DFT results

Formula & System & Method & Remark & Result \\
\hline
amorphous phase of GeS$_2$ & one H2O molecule, most stable site in a single supercell, center 2.37 Å from the nearest unperturbed host atom, shortest guest–host distance d(O–Ge) = 2.00 Å, static & r2SCAN+rVV10 & a learned potential made the glass; bonds of the glass change & harmonic wavenumber of the guest with the glass held still (7th highest mode) 380 cm-1; harmonic wavenumber of the guest with the glass held still (8th highest mode) 250 cm-1; harmonic wavenumber of the guest with the glass held still (9th highest mode) 190 cm-1 \\
amorphous LaAlO3 & one Ne atom, at one cell's bottleneck, in a ring of 2 Al, 2 La and 4 O atoms, centred 1.35 Å from the nearest atom of the undisturbed glass, closest contact Ne to O 2.32 Å, at the transition state & r2SCAN+rVV10 & a learned potential made the glass; bonds of the glass change; the top is approximate, as no saddle converged & harmonic wavenumber of the guest with the glass held still (highest mode) 380 cm-1; harmonic wavenumber of the guest with the glass held still (2nd highest mode) 240 cm-1 \\
amorphous phase of SnO$_2$ & one Ne atom, most stable site in a single supercell, center 2.7 Å from the nearest unperturbed host atom, shortest guest–host distance d(Ne–O) = 2.73 Å, static & r2SCAN+rVV10 & a learned potential made the glass & harmonic wavenumber of the guest with the glass held still (highest mode) 150 cm-1; harmonic wavenumber of the guest with the glass held still (2nd highest mode) 80 cm-1; harmonic wavenumber of the guest with the glass held still (3rd highest mode) 40 cm-1 \\
amorphous phase of TiSi$_2$O$_6$ & one NH3 molecule, at one cell's bottleneck, in a ring of 1 Ti, 5 Si and 6 O atoms, centred 1.66 Å from the nearest atom of the undisturbed glass, closest contact H to O 1.76 Å, at the transition state & r2SCAN+rVV10 & a learned potential made the glass; one of the path's saddles is unconfirmed, so the barrier may be too low; a lower path may be missing & harmonic wavenumber of the guest with the glass held still (highest mode) 3560 cm-1; harmonic wavenumber of the guest with the glass held still (2nd highest mode) 3500 cm-1; harmonic wavenumber of the guest with the glass held still (3rd highest mode) 3400 cm-1; harmonic wavenumber of the guest with the glass held still (4th highest mode) 1650 cm-1; harmonic wavenumber of the guest with the glass held still (5th highest mode) 1620 cm-1; harmonic wavenumber of the guest with the glass held still (6th highest mode) 1220 cm-1 \\